Task: estimate the LAK on r²SCAN geometries result for a Ga atom (bonded to 5 O at 1.85 to 2.24 Å) in glassy Ga<sub>2</sub>O<sub>3</sub> (defect-free, quenched sample 3) (remark: such values missed their lab check; a learned potential made the glass; the sign means little, as η is near 1).
Answer: NQCC C_Q for Ga-71 -16.0 MHz

Task: estimate the r2SCAN result for a Ga atom (bonded to 4 O; 3.69 Å from the defect) at interstitial H (charge -1; as a hydroxyl; nearest metals Ga at 2.4 Å, Ga at 2.5 Å, In at 2.7 Å, Ga at 2.8 Å and In at 3.0 Å) in amorphous indium gallium oxide with an atomic In:Ga ratio of 3:1 (remark: such values missed their lab check; a learned potential made the glass; it may ionize in a larger cell; metals trap two of the electrons, and in HSE06 such forms are almost never as stable as charge +1; includes a lasting rearrangement of the glass; the sign means little, as η is near 1).
Answer: NQCC C_Q for Ga-71 -18.5 MHz and EFG tensor asymmetry 0.99

Q: What does HSE06 on r²SCAN geometries give for a Ga atom (bonded to 4 O; 2.34 Å from the defect) at interstitial H (charge +1; as a hydroxyl; nearest metals Ga at 2.3 Å, Zn at 2.5 Å, In at 2.5 Å, Ga at 2.6 Å and Zn at 2.9 Å) in amorphous In-Ga-Zn oxide (In:Ga:Zn = 2:1:2) (remark: such values missed their lab check; a learned potential made the glass)?
A: The NQCC C_Q for Ga-71 is -10.8 MHz.

Task: estimate the LAK on r²SCAN geometries result for a Ga atom (bonded to 4 O; 3.85 Å from the defect) at an O vacancy holding one H (charge -1; as H on metal; the missing O was bonded to 4 Zn; nearest metals Zn at 1.5 Å, Zn at 1.7 Å, In at 2.1 Å, Zn at 2.7 Å and Zn at 3.3 Å) in amorphous mixed oxide of indium, gallium and zinc in the atomic proportions 1:1:4 (remark: such values missed their lab check; a learned potential made the glass; it may ionize in a larger cell; metals trap two of the electrons, and in HSE06 such forms are almost never as stable as charge +1).
Answer: NQCC C_Q for Ga-71 -13.8 MHz

Q: What does LAK on r²SCAN geometries give for a Ga atom (bonded to 5 O; 3.67 Å from the defect) at an O vacancy holding two H (charge 0; as two H on metals; the missing O was bonded to 1 In and 2 Ga; nearest metals Ga at 2.1 Å, Ga at 2.4 Å, In at 2.5 Å, Ga at 2.9 Å and Ga at 3.3 Å) in amorphous mixed oxide of indium, gallium and zinc in the atomic proportions 1:4:1 (remark: such values missed their lab check; a learned potential made the glass)?
A: The NQCC C_Q for Ga-71 is -12.8 MHz.

Task: estimate the LAK on r²SCAN geometries result for a Ga atom (bonded to 5 O; 3.08 Å from the defect) at an O vacancy holding one H (charge -1; as H on metal; the missing O was bonded to 2 In and 1 Zn; nearest metals In at 1.4 Å, In at 2.4 Å, Zn at 2.6 Å, Ga at 3.1 Å and In at 3.7 Å) in a-InGaZnO<sub>4</sub> at a low density of 4.75 g/cm³ (remark: such values missed their lab check; a learned potential made the glass; metals trap two of the electrons, and in HSE06 such forms are almost never as stable as charge +1).
Answer: NQCC C_Q for Ga-71 -17.0 MHz

Task: estimate the r2SCAN result for a Ga atom (bonded to 4 O at 1.80 to 1.90 Å) (the higher in coupling of 2 such) in amorphous mixed oxide of indium, gallium and zinc in the atomic proportions 2:3:1 (defect-free, quenched sample 1) (remark: such values missed their lab check; a learned potential made the glass).
Answer: NQCC C_Q for Ga-71 -17.7 MHz and EFG tensor asymmetry 0.39

Task: estimate the r²SCAN with semicore states result for a Ga atom (bonded to 5 O at 1.81 to 2.02 Å) in amorphous mixed oxide of indium, gallium and zinc in the atomic proportions 3:1:1 (defect-free, quenched sample 1) (remark: such values missed their lab check; a learned potential made the glass).
Answer: NQCC C_Q for Ga-71 13.8 MHz